Simulation summary

- triclinic ordered K0.5Li0.5BiF4 (P-1, No. 2): r2SCAN+SOC SOC-induced valence-band spin splitting 0.00 meV, valence-band spin-splitting coefficient α 0.00 eV Å, SOC-induced conduction-band spin splitting 0.00 meV, spin-splitting parameter α of the conduction band 0.00 eV Å
- Y2Ag3ScS6 (C2/m): r2SCAN+SOC SOC-induced valence-band spin splitting 0.00 meV, valence-band spin-splitting coefficient α 0.00 eV Å, SOC-induced conduction-band spin splitting 0.00 meV, spin-splitting parameter α of the conduction band 0.00 eV Å
- KMgRhCl6 (P312): r2SCAN+SOC SOC-induced valence-band spin splitting 58 meV, valence-band spin-splitting coefficient α 0.16 eV Å, SOC-induced conduction-band spin splitting 7 meV
- trigonal OsBiRbO6 (P312, No. 149): r2SCAN+SOC SOC-induced valence-band spin splitting 17 meV, SOC-induced conduction-band spin splitting 200 meV